Calculated properties

Sr5Bi3 in P63/mcm, Ge substituting for Bi, 1 in 12
functional: r2SCAN+SOC
remark: doubtful: it includes the strain energy of another functional's geometry
substitution energy: 1.08 eV

rhombohedral bismuth selenide, point defect K_Bi, sublattice concentration 1/14
functional: r2SCAN+D3(BJ)-ATM
substitution energy: 0.15 eV

Sr3Cu2Zn2Sb4 in P-3m1, Li substituting for Zn, 1 in 6
functional: SevenNet-l3i5 (machine-learned potential)
substitution energy: -0.77 eV

Al4C2SSe in I-4, Cl substituting for Se, 1 in 8
functional: PBEsol
substitution energy: 0.55 eV

MoNbW6 in Cmmm, orthorhombic, point defect Cr_W (site 2 of 3), sublattice concentration 1/24
functional: r2SCAN
substitution energy: 0.66 eV

NbPt2 in Immm, Sb substituting for Pt, 1 in 18
functional: HSE06
remark: doubtful
substitution energy: 1.17 eV

GeLaPtSi in P21/m, monoclinic, point defect Pb_Ge, sublattice concentration 1/8
functional: PET-OMAD-S (machine-learned potential)
substitution energy: 0.88 eV

CoCuTi2 in P4mm, tetragonal, point defect Sc_Ti (next to 2 Co, 4 Cu and 8 Ti), sublattice concentration 1/16
functional: SevenNet-l3i5 (machine-learned potential)
remark: doubtful: it relaxed to a cell whose proportions differ from the given one's by over 8%
substitution energy: 0.02 eV

L12 titanium trialuminide in Pm-3m, cubic, point defect Mo_Ti, sublattice concentration 1/8
functional: r2SCAN
remark: doubtful
substitution energy: 1.19 eV

Sr3Ga2P4 in C2/c, Hg substituting for Ga, 1 in 8
functional: r2SCAN
substitution energy: 1.85 eV

ordered W0.5Mo0.5Al5 in P312, trigonal, point defect Sn_Al (site 1 of 5), sublattice concentration 1/30
functional: HSE06
remark: doubtful: it includes the strain energy of another functional's geometry
substitution energy: 1.42 eV

Ca2AlGeP in P-1, Si substituting for Al, 1 in 6
functional: PBEsol+D3(BJ)
remark: doubtful: it includes the strain energy of another functional's geometry
substitution energy: 0.54 eV

Heusler Co2FeGe in Fm-3m, cubic, point defect Ga_Fe, sublattice concentration 1/8
functional: r2SCAN
substitution energy: 0.49 eV

titanium(III) sulfide in R-3, rhombohedral, point defect Sb_S, sublattice concentration 1/18
functional: HSE06
substitution energy: 2.60 eV

β-molybdenum digermanide, point defect Pt_Ge, sublattice concentration 1/18
functional: optB88-vdW
substitution energy: 0.80 eV

Ni9TaZn2 in P4/mmm, tetragonal, point defect In_Zn, sublattice concentration 1/8
functional: SOGGA
remark: doubtful: it includes the strain energy of another functional's geometry
substitution energy: 0.20 eV

2H-gallium arsenide, point defect S_As, sublattice concentration 1/24
functional: HSE06
remark: doubtful: it includes the strain energy of another functional's geometry
substitution energy: 0.86 eV

In3S4 in I41/amd, Mg substituting for In (6-fold site), 1 in 12
functional: PBEsol
substitution energy: -2.33 eV

β-arsenic telluride in R-3m, rhombohedral, point defect Cr_Te (3-fold site), sublattice concentration 1/21
functional: rVV10
substitution energy: 1.30 eV

Br6K2Ru in Fm-3m, cubic, point defect Cl_Br, sublattice concentration 1/24
functional: r2SCAN
remark: doubtful: the cells may be in different spin or electronic states, so their differences needn't come from the stated change
substitution energy: -0.57 eV

Au2Cu13 in P-1, triclinic, point defect Li_Au, sublattice concentration 1/4
functional: PET-MAD-S 1.6 (machine-learned potential)
substitution energy: -0.33 eV

Si5C in Cmc21, O substituting for C, 1 in 6
functional: r2SCAN
substitution energy: -3.16 eV

sodium yttrium pyrophosphate in P21, monoclinic, point defect Si_P (site 1 of 2), sublattice concentration 1/8
functional: vdW-DF-cx
remark: doubtful: it includes the strain energy of another functional's geometry
substitution energy: 1.08 eV

Ba3NaO6Ta in R-3c, rhombohedral, point defect Sb_Ta, sublattice concentration 1/4
functional: HSE06
substitution energy: 5.15 eV

HfMoNi6 in P-6m2, hexagonal, point defect Mn_Ni (site 1 of 2), sublattice concentration 1/18
functional: r2SCAN
substitution energy: 0.93 eV

Ti2AlC in R3m, V substituting for Ti (site 1 of 2), 1 in 14
functional: HSE06
substitution energy: 0.42 eV

ordered Sn0.5Ge0.5O2 in Pmmm, orthorhombic, point defect Sb_Sn (site 2 of 2), sublattice concentration 1/6
functional: SevenNet-l3i5 (machine-learned potential)
substitution energy: 0.96 eV

Ti4IrCo in P4/mmm, Hf substituting for Ti (next to 4 Co, 1 Ir and 9 Ti), 1 in 16
functional: MACE-MPA-0 (machine-learned potential)
substitution energy: 0.19 eV

CrGa2Nb6 in P31m, trigonal, point defect Ge_Ga, sublattice concentration 1/6
functional: r2SCAN
substitution energy: -0.64 eV

Ca3Al2O6 in I4/mmm, S substituting for O (next to 1 Al), 1 in 30
functional: r2SCAN+D3(BJ)-ATM
substitution energy: 3.27 eV

Bi6O12Te in R-3, rhombohedral, point defect S_O (next to 1 Te), sublattice concentration 1/24
functional: HSE06
substitution energy: 2.42 eV

InGaPAs in Pmm2, S substituting for P (next to 2 Ga and 2 In), 1 in 8
functional: r2SCAN+D3(BJ)
remark: doubtful
substitution energy: 0.21 eV